{"compound": "Al2Ni3Ca", "space_group": "#191", "method": "LDA", "single-crystal elastic constant C44 [GPa]": 79.62, "Voigt-Reuss-Hill Poisson ratio ν_VRH": 0.258, "polycrystalline longitudinal sound velocity [km s⁻¹]": 6.581, "transverse acoustic velocity vT in polycrystalline form [km s⁻¹]": 3.759, "Debye temperature from elastic constants [K]": 515.4}
{"compound": "W2ZrTiN4", "space_group": "P3m1", "method": "PET-OMAD-S (machine-learned potential)", "single-crystal elastic constant C44 [GPa]": 139.5, "Voigt-Reuss-Hill Poisson ratio ν_VRH": 0.287, "polycrystalline longitudinal sound velocity [km s⁻¹]": 6.495, "transverse acoustic velocity vT in polycrystalline form [km s⁻¹]": 3.551, "Debye temperature from elastic constants [K]": 543.3}
{"compound": "SnCr2NiO6", "space_group": "#146", "method": "MACE-MPA-0 (machine-learned potential)", "single-crystal elastic constant C44 [GPa]": 99.27, "Voigt-Reuss-Hill Poisson ratio ν_VRH": 0.300, "polycrystalline longitudinal sound velocity [km s⁻¹]": 7.356, "transverse acoustic velocity vT in polycrystalline form [km s⁻¹]": 3.931, "Debye temperature from elastic constants [K]": 590.0}
{"compound": "chalcopyrite SnMgAs2", "method": "PBEsol", "single-crystal elastic constant C44 [GPa]": 30.49, "maximum zone-centre vibrational frequency of the computational cell [1/cm]": 284.2, "Voigt-Reuss-Hill Poisson ratio ν_VRH": 0.316, "polycrystalline longitudinal sound velocity [km s⁻¹]": 4.256, "transverse acoustic velocity vT in polycrystalline form [km s⁻¹]": 2.207, "Debye temperature from elastic constants [K]": 243.4}
{"compound": "Al4Ga2AsSb5", "space_group": "#156", "method": "PET-OMat-S (machine-learned potential)", "single-crystal elastic constant C44 [GPa]": 25.99, "Voigt-Reuss-Hill Poisson ratio ν_VRH": 0.252, "estimated Vickers hardness (empirical correlation) [GPa]": 4.442, "polycrystalline longitudinal sound velocity [km s⁻¹]": 4.471, "transverse acoustic velocity vT in polycrystalline form [km s⁻¹]": 2.574, "Debye temperature from elastic constants [K]": 276.9}
{"compound": "ZnAgAuPt", "space_group": "#99", "method": "PET-MAD-S 1.6 (machine-learned potential)", "single-crystal elastic constant C44 [GPa]": 45.13, "Voigt-Reuss-Hill Poisson ratio ν_VRH": 0.362, "polycrystalline longitudinal sound velocity [km s⁻¹]": 3.451, "transverse acoustic velocity vT in polycrystalline form [km s⁻¹]": 1.603, "Debye temperature from elastic constants [K]": 213.4}
{"compound": "InCuZr", "space_group": "#186", "method": "SevenNet-l3i5 (machine-learned potential)", "remark": "doubtful: it relaxed to a cell whose proportions differ from the given one's by over 8%", "single-crystal elastic constant C44 [GPa]": 34.59, "Voigt-Reuss-Hill Poisson ratio ν_VRH": 0.392, "polycrystalline longitudinal sound velocity [km s⁻¹]": 4.109, "transverse acoustic velocity vT in polycrystalline form [km s⁻¹]": 1.731, "Debye temperature from elastic constants [K]": 218.5}
{"compound": "NiInSb", "space_group": "#216", "method": "r2SCAN", "single-crystal elastic constant C44 [GPa]": 32.93, "Voigt-Reuss-Hill Poisson ratio ν_VRH": 0.327, "polycrystalline longitudinal sound velocity [km s⁻¹]": 4.223, "transverse acoustic velocity vT in polycrystalline form [km s⁻¹]": 2.141, "Debye temperature from elastic constants [K]": 262.9}
{"compound": "TaZnN2", "space_group": "#123", "method": "PET-OMat-S (machine-learned potential)", "single-crystal elastic constant C44 [GPa]": 111.1, "Voigt-Reuss-Hill Poisson ratio ν_VRH": 0.291, "polycrystalline longitudinal sound velocity [km s⁻¹]": 6.439, "transverse acoustic velocity vT in polycrystalline form [km s⁻¹]": 3.494, "Debye temperature from elastic constants [K]": 529.9}
{"compound": "SrNa2S2", "space_group": "#164", "method": "PET-MAD-S 1.6 (machine-learned potential)", "single-crystal elastic constant C44 [GPa]": 27.45, "Voigt-Reuss-Hill Poisson ratio ν_VRH": 0.244, "polycrystalline longitudinal sound velocity [km s⁻¹]": 5.239, "transverse acoustic velocity vT in polycrystalline form [km s⁻¹]": 3.050, "Debye temperature from elastic constants [K]": 346.9}
{"compound": "NiLaY2", "space_group": "#99", "method": "PET-OMat-S (machine-learned potential)", "single-crystal elastic constant C44 [GPa]": 15.14, "Voigt-Reuss-Hill Poisson ratio ν_VRH": 0.340, "polycrystalline longitudinal sound velocity [km s⁻¹]": 3.345, "transverse acoustic velocity vT in polycrystalline form [km s⁻¹]": 1.646, "Debye temperature from elastic constants [K]": 182.5}
{"compound": "YFrTe2", "space_group": "#194", "method": "PET-MAD-S 1.6 (machine-learned potential)", "single-crystal elastic constant C44 [GPa]": 14.15, "Voigt-Reuss-Hill Poisson ratio ν_VRH": 0.262, "polycrystalline longitudinal sound velocity [km s⁻¹]": 2.847, "transverse acoustic velocity vT in polycrystalline form [km s⁻¹]": 1.618, "Debye temperature from elastic constants [K]": 155.9}